Simulation summary

Calculations on CuNbO3 (#148) with PBE (remark: doubtful: it includes the strain energy of another functional's geometry) yield an energy of formation of -1.9 eV per atom.

Calculations on NbO4Ta (#164) with PBE+D3(BJ) yield an energy of formation of -2.3 eV per atom.

With r2SCAN, we obtain for HfO8Ti2V (#8) an energy of formation of -3.3 eV per atom.

Calculations on BCoFe (#38) with PBE yield an energy of formation of -0.3 eV per atom.

With PBEsol, we obtain for GeO8SnZr2 (#35) (remark: doubtful) an energy of formation of -2.6 eV per atom.

With MACE-MPA-0 (machine-learned potential), we obtain for BaCa3O4 (C2/m) an energy of formation of -2.9 eV per atom.

With PBE, we obtain for Mo2N3V (#187) an energy of formation of -0.8 eV per atom.

With PBEsol, we obtain for Co8MoTa2Ti (#156) an energy of formation of -0.2 eV per atom.

Calculations on AuGa3Sm (#119) with MACE-MPA-0 (machine-learned potential) yield an energy of formation of -0.6 eV per atom.

Calculations on La2O9Ta2 (#12) with PBE (remark: doubtful: it includes the strain energy of another functional's geometry) yield an energy of formation of -2.8 eV per atom.

Calculations on sodium bismuth disulfide (#123) with MACE-MPA-0 (machine-learned potential) yield an energy of formation of -0.7 eV per atom.

With WC, we obtain for AlGa3N4 (#12) (remark: doubtful: it includes the strain energy of another functional's geometry) an energy of formation of -0.6 eV per atom.